Computed values

hydroxylated m-HfO2(-111) slab with 2.3 singly coordinated and 2.3 bridge-bonded OH groups per nm² of surface, F atom (bonded to Ta, and to Hf of the surface; F-Ta 2.05 Å, F-surface Hf 2.13 Å) of intact adsorbed TaF5, coverage 0.76 per nm² by r²SCAN on r²SCAN+rVV10 geometries (remark: partly dissociated, with a bond stretched by over 18%; a bond of the surface opens) -> Bader charge of F (ground state) -0.72 e, Bader charge of F (with the core hole, counting its charge) 0.00 e, adsorbate's gain of Bader electrons with the core hole (which overstates the charge transfer) 0.25
clean GaP(110) surface, etch step *PH2 + *PH → *P + PH3(g) (PH3 forming from PH2 and a neighbouring PH; once the site has reacted with 3 HF), 1.25 nm² cell by HSE06-D3(BJ)//r²SCAN+rVV10 (remark: not checked against measurements; the initial surface may have a lower form; the product's form varies between like surfaces) -> reaction energy (to the separated products) 1.99 eV, reaction energy (to the adsorbed products, before desorption) 0.49 eV
amorphous In-Ga-Zn oxide (In:Ga:Zn = 1:3:2), Ga atom (bonded to 4 O; 2.96 Å from the defect) at an O vacancy holding two H (charge 0; as two H on metals; the missing O was bonded to 2 Ga and 2 Zn; nearest metals Zn at 1.9 Å, Ga at 2.0 Å, Ga at 2.1 Å, Zn at 2.4 Å and Zn at 3.4 Å) by HSE06 on r²SCAN geometries (remark: such values missed their lab check; a learned potential made the glass) -> quadrupole coupling C_Q of ⁷¹Ga -19.4 MHz
an adlayer of atomic Ni on Al-terminated Ni2Al3(10-11), 1.21 nm² cell by rev-vdW-DF2 (remark: lies above a mixture of thinner and denser layers in rev-vdW-DF2) -> work function (14.9 per nm²) 4.91 eV, mean Bader charge per adsorbate (14.9 per nm²) -0.84 e, work function (16.5 per nm²) 4.98 eV, mean Bader charge per adsorbate (16.5 per nm²) -0.75 e
4H-SiC, C_{Si}-F_{C} complex, on the hexagonal site of Si and the quasi-cubic site of C, net spin 0 μB at charge +1 and 1 μB at charge 0 by HISS (remark: may be a broken-symmetry spin state; the carrier changes its orbital on the way; one vibration describes it poorly; such barriers missed their lab check, and real ones can be far lower) -> Marcus capture barrier (hole capture at charge 0) 0.65 eV
Zn2 adsorbed on single-layer 1T-PtSe2, unreacted with the surface by rev-vdW-DF2 (remark: the same calculation in r2SCAN+rVV10 missed its lab check) -> energy of the heaped or upright form less the flat-lying form 0.21 eV
N vacancy plus H close to the interface between Al2SiO5 and the (0001) face of GaN, 1.5 Å into the GaN from interface 1, the Ga face, (0001), of GaN against Al2SiO5 by TASK (remark: one site in one model; a metastable level in HSE06; the passivant doesn't stay bonded at the defect; includes a wider rearrangement of the stack; its depth differs with its charge; the same calculation in HSE06 missed its lab check) -> transition level above valence band of GaN (+4/+3) 2.52 eV, transition level above valence band of GaN (+3/+2) 0.46 eV, transition level above valence band of GaN (+2/+1) 2.70 eV
bulk solid phase of CuCl in F-43m, etch reaction CuCl(s) + DME(g) → CuCl(DME)(g) (DME = 1,2-dimethoxyethane) by rev-vdW-DF2//r²SCAN+rVV10 (remark: only r2SCAN+rVV10 has a lab check's verdict) -> overall reaction energy per atom removed 0.77 eV
the transition state of the gas-phase protolysis InHF2 + H2 → InH2F + HF, singlet path by ωB97X-D3(BJ) -> In-F distance (breaking bond) 2.16 Å, In-F Mayer bond order (breaking bond) 0.43, H-H distance (breaking bond) 1.01 Å, H-H Mayer bond order (breaking bond) 0.46, In-H distance (forming bond) 1.96 Å, In-H Mayer bond order (forming bond) 0.47
reaction Ti(CH3CH(CH3)O)2* → Ti(CH3CH(CH2)O)(CH3CH(CH3)O)* + H* on Si/Ti-terminated C54-TiSi2(131) (axes a < b < c) by optB88-vdW//rev-vdW-DF2 (remark: this method puts whole depositions too far uphill) -> reaction energy (each species adsorbed separately) 0.33 eV
gas-phase reaction CoF2 + H2 → CoHF + HF by transition-state theory on CCSD(T)//PBE0-D3(BJ) (remark: not checked against measurements; the saddle lies below the separated products; the program warned about an electronic state; oxidative addition wasn't searched) -> log10 of the rate per molecule in s⁻¹ under 100 Pa of the co-reactant (200 °C) -5.2, log10 of the rate per molecule in s⁻¹ under 100 Pa of the co-reactant (300 °C) -3.4, log10 of the rate per molecule in s⁻¹ under 100 Pa of the co-reactant (400 °C) -2.2
a single Ru adatom on Si(100)-(2×1), with one H on each dimer atom by HSE06+D3(BJ)//r²SCAN+rVV10 (remark: the same calculation in r2SCAN+rVV10 missed its lab check on metal adatoms; the adatom is metastable, as it's lower once it enters or rearranges the surface; it lies within the top layers, so is no ordinary adatom; functionals disagree on its spin) -> adsorption energy from the free atom (negative if bound) -4.167 eV